Simulation summary

HSE06 predicts that the Y-Al pair (Y_Hf–Al_Hf) in o-HfO2 [#29] (charge -1, spin 1/2, about C1 symmetry, nucleus: O with 2 Hf at 2.05 to 2.09 Å and 1 Y at 2.13 Å, 2.93 Å from the atom with the most spin) (remark: this charge is never the stable one; the electron may be partly the host's own) has a ¹⁷O Fermi contact term of -3.53 MHz, an anisotropic part b of the ¹⁷O hyperfine interaction (A∥ = a_iso + 2b) of -3.24 MHz, a Voronoi atomic spin population ρ of 0.017 electrons, a s-projected spin magnetization within the atom's PAW sphere of 0.001 electrons and a p-projected spin magnetization within the atom's PAW sphere of 0.015 electrons. PBEsol on HSE06 geometries gives the Ti-Mg pair (Ti_Zr–Mg_Zr) in monoclinic ZrO2 [#14] (charge -1, spin 1/2, about C1 symmetry, nucleus: O with 1 Mg at 2.17 Å and 2 Zr at 2.21 to 2.26 Å, with the most spin) (remark: this charge is never the stable one) a ¹⁷O Fermi contact term of -21.4 MHz, an anisotropic part b of the ¹⁷O hyperfine interaction (A∥ = a_iso + 2b) of -90.5 MHz, a ¹⁷O quadrupole coupling constant of -9.96 MHz and a Voronoi atomic spin population ρ of 0.624 electrons. r²SCAN on HSE06 geometries predicts that the N-Li pair (N_O–Li_Mg) in MgO [#225] (charge 0, spin 1, about C2v symmetry, nucleus: O with 5 Mg at 2.06 to 2.09 Å and 1 Li at 2.16 Å, 2.98 Å from the atom with the most spin, mean of 4 alike) (remark: in a test radical the isotropic part was over 25% off the all-electron value) has a ¹⁷O Fermi contact term of -3.63 MHz and an anisotropic part b of the ¹⁷O hyperfine interaction (A∥ = a_iso + 2b) of -3.57 MHz. r²SCAN on HSE06 geometries gives the vacancy-W pair (V_O–W_Hf) in HfZrO4 [#7] (polar orthorhombic phase, Hf and Zr in alternate (001) planes, charge +3, spin 1/2, on the O site with 2 Hf and 2 Zr at a mean 2.19 Å, about C1 symmetry, nucleus: O with 1 W at 1.98 Å and 2 Zr at 2.08 to 2.21 Å, 1.98 Å from the atom with the most spin) (remark: in a test radical the isotropic part was over 25% off the all-electron value) a ¹⁷O Fermi contact term of -8.17 MHz and an anisotropic part b of the ¹⁷O hyperfine interaction (A∥ = a_iso + 2b) of -7.83 MHz.